Crystal, Symmetry, Case, Functional, Remark, Result
diamond cubic silicon, Fd-3m, "indium–nickel complex (In_Si–Ni_i), spin state with total moment 1 μB for defect charge 0 and 0 μB for defect charge -1, metastable form of the defect at charge -1", DD-r2SCAN, such values missed their lab check, energy released on relaxing charge state 0 from the equilibrium geometry of charge state -1 to its own 0.09 eV; Huang–Rhys factor S for relaxation in charge state 0 from the geometry of charge state -1 5.5; effective vibrational quantum ħΩ at charge 0 along the generalized coordinate Q between charge states 0 and -1 16 meV; energy released on relaxing charge state -1 from the equilibrium geometry of charge state 0 to its own 0.08 eV; Huang–Rhys factor S for relaxation in charge state -1 from the geometry of charge state 0 5.4; effective vibrational quantum ħΩ at charge -1 along the generalized coordinate Q between charge states 0 and -1 16 meV
wurtzite gallium nitride, -, "boron–beryllium complex (B_Ga–Be_Ga), spin state with total moment 1 μB for defect charge 0 and 0 μB for defect charge -1", r2SCAN meta-GGA, the pair isn't bound at some charges; from an extrapolated curve; such values missed their lab check, energy released on relaxing charge state 0 from the equilibrium geometry of charge state -1 to its own 0.81 eV; Huang–Rhys factor S for relaxation in charge state 0 from the geometry of charge state -1 19
α-Al2O3, R-3c, "N on O's site next to a vacancy of O, net spin 0 μB at charge +3 and 1 μB at charge +2, in a metastable form at charge +2", HSE06 hybrid DFT, it has rearranged away from the named sites; a lower electronic state was found; such values missed their lab check, energy released on relaxing charge state +3 from the equilibrium geometry of charge state +2 to its own 2.69 eV; energy released on relaxing charge state +2 from the equilibrium geometry of charge state +3 to its own 4.58 eV
low quartz (silica), -, "aluminum–hydrogen complex (Al_Si–H_i), spin state with total moment 1 μB for defect charge +1 and 0 μB for defect charge 0", DD-r2SCAN, such values missed their lab check, energy released on relaxing charge state +1 from the equilibrium geometry of charge state 0 to its own 1.48 eV; Huang–Rhys factor S for relaxation in charge state +1 from the geometry of charge state 0 26; effective vibrational quantum ħΩ at charge +1 along the generalized coordinate Q between charge states +1 and 0 48 meV; energy released on relaxing charge state 0 from the equilibrium geometry of charge state +1 to its own 1.81 eV; Huang–Rhys factor S for relaxation in charge state 0 from the geometry of charge state +1 27; effective vibrational quantum ħΩ at charge 0 along the generalized coordinate Q between charge states +1 and 0 61 meV
monoclinic HfO2, P21/c, "C on O's site next to Sn on Hf's site, on the O site with 3 Hf neighbours at a mean 2.08 Å, net spin 1 μB at charge +1 and 2 μB at charge 0", r2SCAN meta-GGA, one charge is never the lowest (negative U); the spin is unsure; such values missed their lab check, energy released on relaxing charge state +1 from the equilibrium geometry of charge state 0 to its own 2.14 eV
alpha-quartz germanium dioxide, P3_121, "germanium vacancy (V_Ge), spin state with total moment 0 μB for defect charge 0 and 1 μB for defect charge -1, metastable form of the defect at charge -1", DD-r2SCAN, one charge is never the lowest (negative U); such values missed their lab check, energy released on relaxing charge state 0 from the equilibrium geometry of charge state -1 to its own 2.10 eV; Huang–Rhys factor S for relaxation in charge state 0 from the geometry of charge state -1 93; effective vibrational quantum ħΩ at charge 0 along the generalized coordinate Q between charge states 0 and -1 20 meV; effective vibrational quantum ħΩ at charge -1 along the generalized coordinate Q between charge states 0 and -1 18 meV; PL band width W(0 K) for hole capture by the -1 state 0.54 eV
zinc-blende gallium arsenide, F-43m, "nitrogen–vacancy complex (N_As–V_As), spin state with total moment 1 μB for defect charge 0 and 0 μB for defect charge -1, metastable form of the defect at charge 0", DD-r2SCAN, one charge is never the lowest (negative U); from an extrapolated curve; such values missed their lab check, energy released on relaxing charge state 0 from the equilibrium geometry of charge state -1 to its own 0.58 eV
zinc-blende silicon carbide, -, "carbon interstitial (C_i), spin state with total moment 1 μB for defect charge +1 and 2 μB for defect charge 0", r2SCAN meta-GGA, the spin is unsure; such values missed their lab check, energy released on relaxing charge state +1 from the equilibrium geometry of charge state 0 to its own 0.43 eV; Huang–Rhys factor S for relaxation in charge state +1 from the geometry of charge state 0 6.4; effective vibrational quantum ħΩ at charge +1 along the generalized coordinate Q between charge states +1 and 0 61 meV; energy released on relaxing charge state 0 from the equilibrium geometry of charge state +1 to its own 0.46 eV; Huang–Rhys factor S for relaxation in charge state 0 from the geometry of charge state +1 6.9; effective vibrational quantum ħΩ at charge 0 along the generalized coordinate Q between charge states +1 and 0 61 meV
beta-silicon nitride, -, "aluminum–carbon complex (Al_Si–C_Si), spin state with total moment 2 μB for defect charge +1 and 1 μB for defect charge 0", HSE06 hybrid DFT, the same atoms are lower as another defect; from an extrapolated curve; such values missed their lab check, energy released on relaxing charge state +1 from the equilibrium geometry of charge state 0 to its own 0.77 eV; Huang–Rhys factor S for relaxation in charge state +1 from the geometry of charge state 0 13